Simulation summary

Task: estimate the HSE06 result for interstitial hydrogen in amorphous InGaZnO₄ quenched at 270 K/ps (EF − E_CBM = 0, Δμ = 0 with respect to ½H₂) (remark: a learned potential made the glass; not checked against measurements).
Answer: std. dev. over samples of E_f at the most stable site, charge +1 0.16 eV and between-sample standard deviation of the formation energy at the energetically most favorable site for charge -1, with the -1 state restricted to the hydride 0.19 eV

Task: estimate the DD-PBE0 result for O-vacancy defect in a-In-Ga-Zn-O of metal composition In:Ga:Zn = 1:1:2 (atomic) (EF − E_CBM = 0, Δμ = 0 with respect to ½O₂) (remark: a learned potential made the glass; not checked against measurements).
Answer: std. dev. over samples of E_f at the most stable site, charge +2 0.27 eV and std. dev. over samples of E_f at the most stable site, charge 0 0.17 eV